First-principles data

When an In atom (bonded to 5 O; 2.64 Å from the defect) at an O vacancy holding one H (charge +1; as H on metal; the missing O was bonded to 2 In and 2 Zn; nearest metals Zn at 1.8 Å, Zn at 1.8 Å, In at 2.6 Å, In at 2.7 Å and Ga at 2.8 Å) in amorphous phase of InGaZnO4 (270 K/ps quench) is calculated with HSE06 on r²SCAN geometries (remark: such values missed their lab check, which had only other elements; a learned potential made the glass), the indium-115 quadrupolar coupling C_Q is 309 MHz.

When the reaction O-Zr(C5H5)(NMe2)2* + H → O-Zr(C5H5)(NMe2)* + HNMe2 (ligand's removal by a hydrogen atom; following O-H* + ZrCp(NMe2)3 → O-Zr(C5H5)(NMe2)2* + HNMe2; the grafted Zr is bonded to one O of the surface) on silanol-terminated SiO2(101) in the α-cristobalite structure, αOH = 4.9 OH/nm² (single silanols only) (A = 1.63 nm² per surface cell) is calculated with r²SCAN+rVV10, the d(H–N) at the TS (bond formed) is 1.44 Å, the d(Zr–N) at the TS (bond cleaved) is 2.20 Å and the lower bound on the imaginary frequency of the transition state is 1028 cm⁻¹.